Calculated properties

1. NaP3O4Br2 (Amm2): DFT-LDA (remark: doubtful: it relaxed to a cell whose proportions differ from the given one's by over 8%) E_f -1.35 eV per atom
2. Fe2AuNi4 (Imm2): HSE06 hybrid DFT (remark: doubtful: it includes the strain energy of another functional's geometry) E_f -0.07 eV per atom
3. Zn2LiGaSe4 (Amm2): MACE-MPA-0 (machine-learned potential) E_f -0.78 eV per atom
4. SrCd4Ge3 (P4/mmm): DFT-LDA (remark: doubtful: it includes the strain energy of another functional's geometry) E_f -0.16 eV per atom
5. KLiSn4Cl10 (I422): MACE-MPA-0 (machine-learned potential) E_f -1.30 eV per atom
6. YSc2InN4 (Cm): r2SCAN meta-GGA E_f -1.56 eV per atom
7. Ga2Sb2NP3 (P3m1): DFT (PBEsol) E_f 0.09 eV per atom
8. SrIn2O4 (C2/m): r2SCAN+D3(BJ) E_f -2.13 eV per atom
9. Mg2Cd5STe6 (Cm): r2SCAN meta-GGA E_f -0.74 eV per atom
10. TaW3S5Te3 (P3m1): DFT-LDA (remark: doubtful: it includes the strain energy of another functional's geometry) E_f -0.69 eV per atom
11. HfMo3N2 (P4mm): RPA@r2SCAN E_f -0.69 eV per atom
12. Ca3Al3Sn2TaO14 (P321): DFT-LDA (remark: doubtful: it includes the strain energy of another functional's geometry) E_f -2.91 eV per atom
13. SrVAlS4 (P4/nbm): PET-OMat-S (machine-learned potential) E_f -1.25 eV per atom
14. V6SnPb (Pm-3): HSE06 hybrid DFT E_f 0.00 eV per atom
15. BaSrCd2Zn2N4 (Amm2): PET-MAD-S 1.6 (machine-learned potential) E_f -0.09 eV per atom
16. MnCoNi2Al4 (P4/mmm): DFT (PBEsol) E_f -0.53 eV per atom
17. Mn2P (P6_3/mmc): optB88-vdW E_f -0.21 eV per atom
18. AlGa2NAs2 (Imm2): mBEEF E_f -0.40 eV per atom
19. Hf6Ga2C (P4/mmm): PET-OMat-S (machine-learned potential) E_f -0.38 eV per atom
20. WSTe (Cm): DFT-LDA (remark: doubtful: it includes the strain energy of another functional's geometry) E_f -0.49 eV per atom
21. TiMoMn4 (F-43m): LAK (remark: doubtful: it includes the strain energy of another functional's geometry) E_f 0.57 eV per atom
22. Hf2Zr2TiO10 (R3m): DFT (PBEsol) E_f -3.43 eV per atom
23. In2ZrC (P6_3/mmc): DFT (PBEsol) E_f 0.68 eV per atom
24. InSeCl7 (P1): r2SCAN+D3(BJ) E_f -0.86 eV per atom